{"formula": "Ca₃Pd₉AuB₂", "sg": "No. 164", "xc": "r2SCAN meta-GGA", "V_zz(Au) [×10²¹ V/m²]": -30.0, "Au quadrupolar asymmetry parameter η_Q": 0.00, "abs(C_Q) for Au [MHz]": 396, "frequency of the uppermost Au NQR line [MHz]": 198}
{"formula": "LaPt₂ZnGa", "sg": "No. 119", "xc": "r2SCAN meta-GGA", "V_zz(Pt) [×10²¹ V/m²]": -17.6, "Pt quadrupolar asymmetry parameter η_Q": 0.51}
{"formula": "Zr₃Rh₂IrZn₃", "sg": "No. 189", "xc": "r2SCAN meta-GGA", "V_zz(Ir) [×10²¹ V/m²]": 14.5, "Ir quadrupolar asymmetry parameter η_Q": 0.00, "abs(C_Q) for Ir [MHz]": 285, "frequency of the uppermost Ir NQR line [MHz]": 143}
{"formula": "Y₂Ir₂Ga", "sg": "No. 15", "xc": "r2SCAN meta-GGA", "V_zz(Ir) [×10²¹ V/m²]": -32.8, "Ir quadrupolar asymmetry parameter η_Q": 0.85, "abs(C_Q) for Ir [MHz]": 648, "frequency of the uppermost Ir NQR line [MHz]": 361}
{"formula": "La2Ni3PtSb4", "sg": "P-4m2", "xc": "r2SCAN meta-GGA", "V_zz(Pt) [×10²¹ V/m²]": -5.50, "Pt quadrupolar asymmetry parameter η_Q": 0.00}
{"formula": "AuZr6N4", "sg": "Cmcm", "xc": "r2SCAN meta-GGA", "V_zz(Au) [×10²¹ V/m²]": 26.0, "Au quadrupolar asymmetry parameter η_Q": 0.17, "abs(C_Q) for Au [MHz]": 343, "frequency of the uppermost Au NQR line [MHz]": 172}
{"formula": "Mg₃Ir₃Zn₂B", "sg": "No. 189", "xc": "r2SCAN meta-GGA", "V_zz(Ir) [×10²¹ V/m²]": 3.93, "Ir quadrupolar asymmetry parameter η_Q": 0.80}
{"formula": "Y₃Pd₂Au₃", "sg": "No. 189", "xc": "r2SCAN meta-GGA", "V_zz(Au) [×10²¹ V/m²]": 30.2, "Au quadrupolar asymmetry parameter η_Q": 0.19, "abs(C_Q) for Au [MHz]": 400, "frequency of the uppermost Au NQR line [MHz]": 201}
{"formula": "Sr₄Au₂O", "sg": "No. 139", "xc": "r2SCAN meta-GGA", "V_zz(Au) [×10²¹ V/m²]": 12.7, "Au quadrupolar asymmetry parameter η_Q": 0.00, "abs(C_Q) for Au [MHz]": 168, "frequency of the uppermost Au NQR line [MHz]": 83.9}
{"formula": "In₂IrO₆", "sg": "No. 136", "xc": "r2SCAN meta-GGA", "V_zz(Ir) [×10²¹ V/m²]": -38.8, "Ir quadrupolar asymmetry parameter η_Q": 0.55}
{"formula": "BaPtSn₂", "sg": "No. 166", "xc": "r2SCAN meta-GGA", "V_zz(Pt) [×10²¹ V/m²]": 11.5, "Pt quadrupolar asymmetry parameter η_Q": 0.00}
{"formula": "Ti₂PdPt", "sg": "No. 123", "xc": "r2SCAN meta-GGA", "V_zz(Pt) [×10²¹ V/m²]": -4.55, "Pt quadrupolar asymmetry parameter η_Q": 0.00}
{"formula": "Nb₂RuAu", "sg": "No. 139", "xc": "r2SCAN meta-GGA", "V_zz(Au) [×10²¹ V/m²]": 2.70, "Au quadrupolar asymmetry parameter η_Q": 0.00, "abs(C_Q) for Au [MHz]": 35.7, "frequency of the uppermost Au NQR line [MHz]": 17.9}
{"formula": "HfZr2NiIr2Ga3", "sg": "Amm2", "xc": "r2SCAN meta-GGA", "V_zz(Ir) [×10²¹ V/m²]": 43.1, "Ir quadrupolar asymmetry parameter η_Q": 0.04, "abs(C_Q) for Ir [MHz]": 850, "frequency of the uppermost Ir NQR line [MHz]": 425}
{"formula": "SrPtGa₂Si", "sg": "No. 44", "xc": "r2SCAN meta-GGA", "V_zz(Pt) [×10²¹ V/m²]": 10.7, "Pt quadrupolar asymmetry parameter η_Q": 0.65}
{"formula": "Sr₂Ga", "sg": "No. 12", "xc": "r2SCAN+rVV10", "V_zz(Ga) [×10²¹ V/m²]": 3.06, "Ga quadrupolar asymmetry parameter η_Q": 0.27, "abs(C_Q) for Ga [MHz]": 12.6, "frequency of the uppermost Ga NQR line [MHz]": 6.40}
{"formula": "NiCo2IrSe8", "sg": "P2/m", "xc": "r2SCAN meta-GGA", "V_zz(Ir) [×10²¹ V/m²]": 7.15, "Ir quadrupolar asymmetry parameter η_Q": 0.83, "abs(C_Q) for Ir [MHz]": 141, "frequency of the uppermost Ir NQR line [MHz]": 78.2}
{"formula": "YIr₂In₅", "sg": "No. 71", "xc": "r2SCAN meta-GGA", "V_zz(Ir) [×10²¹ V/m²]": 17.5, "Ir quadrupolar asymmetry parameter η_Q": 0.33, "abs(C_Q) for Ir [MHz]": 345, "frequency of the uppermost Ir NQR line [MHz]": 176}
{"formula": "Pd₃AuSn", "sg": "No. 63", "xc": "r2SCAN meta-GGA", "V_zz(Au) [×10²¹ V/m²]": -14.7, "Au quadrupolar asymmetry parameter η_Q": 0.49, "abs(C_Q) for Au [MHz]": 194, "frequency of the uppermost Au NQR line [MHz]": 101}
{"formula": "LiSm2IrO6", "sg": "P21/c", "xc": "r2SCAN meta-GGA", "V_zz(Ir) [×10²¹ V/m²]": 24.5, "Ir quadrupolar asymmetry parameter η_Q": 0.24}
{"formula": "Sc4Pt2Au", "sg": "R-3m", "xc": "r2SCAN meta-GGA", "V_zz(Pt) [×10²¹ V/m²]": 1.95, "Pt quadrupolar asymmetry parameter η_Q": 0.00, "V_zz(Au) [×10²¹ V/m²]": 0.10, "Au quadrupolar asymmetry parameter η_Q": 0.00, "abs(C_Q) for Au [MHz]": 1.38, "frequency of the uppermost Au NQR line [MHz]": 0.689}
{"formula": "Ba₂PdAuP₂", "sg": "No. 187", "xc": "r2SCAN+rVV10", "V_zz(Au) [×10²¹ V/m²]": 50.2, "Au quadrupolar asymmetry parameter η_Q": 0.00}
{"formula": "Hf₃IrN", "sg": "No. 63", "xc": "r2SCAN meta-GGA", "V_zz(Ir) [×10²¹ V/m²]": 40.8, "Ir quadrupolar asymmetry parameter η_Q": 0.52, "abs(C_Q) for Ir [MHz]": 805, "frequency of the uppermost Ir NQR line [MHz]": 420}
{"formula": "Ca₃Ir", "sg": "No. 62", "xc": "r2SCAN meta-GGA", "V_zz(Ir) [×10²¹ V/m²]": 8.79, "Ir quadrupolar asymmetry parameter η_Q": 0.08, "abs(C_Q) for Ir [MHz]": 173, "frequency of the uppermost Ir NQR line [MHz]": 86.8}
{"formula": "Y2RhPt5", "sg": "Pbam", "xc": "r2SCAN meta-GGA", "V_zz(Rh) [×10²¹ V/m²]": -2.70}
{"formula": "Sr2Ir2InSi", "sg": "P4mm", "xc": "r2SCAN meta-GGA", "V_zz(Ir) [×10²¹ V/m²]": 10.6, "Ir quadrupolar asymmetry parameter η_Q": 0.89, "abs(C_Q) for Ir [MHz]": 210, "frequency of the uppermost Ir NQR line [MHz]": 118}
{"formula": "Ba₄MgIn₃", "sg": "No. 123", "xc": "r2SCAN meta-GGA", "V_zz(Ba) [×10²¹ V/m²]": 1.93, "Ba quadrupolar asymmetry parameter η_Q": 0.84, "abs(C_Q) for Ba [MHz]": 11.0, "frequency of the uppermost Ba NQR line [MHz]": 6.12, "V_zz(Mg) [×10²¹ V/m²]": 0.05, "Mg quadrupolar asymmetry parameter η_Q": 0.00}
{"formula": "Rb₂HgMnBr₆", "sg": "No. 12", "xc": "r2SCAN+U+rVV10", "V_zz(Hg) [×10²¹ V/m²]": 13.3, "Hg quadrupolar asymmetry parameter η_Q": 0.20}
{"formula": "LaAuGa₂Al", "sg": "No. 44", "xc": "r2SCAN meta-GGA", "V_zz(Au) [×10²¹ V/m²]": -2.84, "Au quadrupolar asymmetry parameter η_Q": 0.05}
{"formula": "CuAg₅Au₂", "sg": "No. 55", "xc": "r2SCAN meta-GGA", "V_zz(Au) [×10²¹ V/m²]": -5.61, "Au quadrupolar asymmetry parameter η_Q": 0.27}
{"formula": "Ir2ZnGe", "sg": "P4/mmm", "xc": "r2SCAN meta-GGA", "V_zz(Ir) [×10²¹ V/m²]": -0.49, "Ir quadrupolar asymmetry parameter η_Q": 0.00, "abs(C_Q) for Ir [MHz]": 9.64, "frequency of the uppermost Ir NQR line [MHz]": 4.82}
{"formula": "PtAgAu₃", "sg": "No. 15", "xc": "r2SCAN meta-GGA", "V_zz(Pt) [×10²¹ V/m²]": -1.63, "Pt quadrupolar asymmetry parameter η_Q": 0.64}